r2SCAN+D3(BJ) predicts that a freestanding sheet of WMoS$_{3}$Se (P2/m, no. 10) (1-layer) (remark: doubtful) has an electron affinity (EA) of 3.92 eV.
DFT-HSE06 gives Pt$_{\mathrm{Au}}$ in PdAu$_{2}$In (P4/mmm, no. 123) (substituted fraction x = 1/16) a density of electronic states g(E) within roughly 0.4 eV on either side of the Fermi level of 0.330 states/eV per atom.
HSE12s predicts that the (11-20) surface of MgCuP (P63mc) (3.9 Å film) has a computed bandgap of 0.87 eV.
DFT-HSE06 gives Au$_{\mathrm{Pd}}$ (site 2 of 3) in Sr$_{2}$Pd$_{4}$CuGe$_{3}$ (C222, no. 21) (substituted fraction x = 1/12) a density of electronic states g(E) within roughly 0.4 eV on either side of the Fermi level of 0.385 states/eV per atom.
vdW-DF2 predicts that Na$_{\mathrm{Ta}}$ in B-tantala (C2/c, no. 15) (substituted fraction x = 1/8) (remark: doubtful: it includes the strain energy of another functional's geometry) has a substitutional energy of 11.74 eV.
DFT-r2SCAN predicts that Se$_{\mathrm{S}}^{0}$ (site 1 of 2) in Pb$_{6}$S$_{2}$SeTe$_{3}$ (C2, no. 5) (supercell size: 36 atoms) has a mean outward displacement of first-shell atoms from the defect site of 0.055 Å and a largest displacement magnitude among host-lattice atoms of 0.173 Å.
DFT-HSE06 predicts that Cd$_{\mathrm{Zn}}$ (site 5 of 5) in Mg$_{2}$Zn$_{5}$S$_{7}$ (R3m, no. 160) (substituted fraction x = 1/15) (remark: doubtful: it includes the strain energy of another functional's geometry) has a substitutional energy of 0.46 eV.
DFT-HSE06 predicts that the Rb$_{2}$KOCl (110) surface (Cmcm, no. 63) (15.8 Å thick film) has a surface energy per unit area of 0.23 J m⁻².
DFT (LDA) gives Pd substituting for Au in Y3Au2Al3 (P31m) (1 in 6) a density of electronic states g(E) within roughly 0.4 eV on either side of the Fermi level of 0.653 states/eV per atom.
r2SCAN+D3(BJ)-ATM gives the orthorhombic silver aluminate (100) surface (8.0 Å thick film) a VBM depth below vacuum of 5.53 eV.
DFT-PBEsol predicts that Bi$_{\mathrm{Sn}}$ (site 6 of 6) in Sn$_{6}$CGe$_{5}$ (P1, no. 1) (substituted fraction x = 1/12) has a lattice constant a of 4.258 Å, a cell length b of 7.296 Å, a lattice constant c of 11.13 Å, an average nearest-neighbor distance at the 2-coordinate dopant site of 2.670 Å and a relative variation of the volume per atom of 1.230 %.
DFT-r2SCAN gives Mg$_{6}$Pd$_{2}$Cu (P$\bar{3}$m1, no. 164) a density of electronic states g(E) within roughly 0.2 eV on either side of the Fermi level of 0.344 states/eV per atom.
r2SCAN+rVV10 gives the FeCoNi$_{2}$ (11$\bar{2}$0) surface (P$\bar{3}$m1, no. 164) (6.2 Å thick film) a net magnetic moment μ of 1.63 μB/atom.
DFT-HSE06 predicts that Si substituting for Ga in Sr2Au3Ga (Pmm2) (1 in 4) has a density of electronic states g(E) within roughly 0.4 eV on either side of the Fermi level of 0.423 states/eV per atom.
PET-MAD-S 1.6 (machine-learned potential) predicts that CsCaAt3 (Cmcm) has a G$_{H}$ of 5.90 GPa, a Young's modulus (Voigt–Reuss–Hill average) of 15.20 GPa and a Poisson's ratio (Voigt–Reuss–Hill average) of 0.288.
r2SCAN+SOC predicts that the (110) surface of Cd2SSe (I41/amd) (7.8 Å film) (remark: doubtful: it includes the strain energy of another functional's geometry) has a surface energy per unit area of 0.60 J m⁻².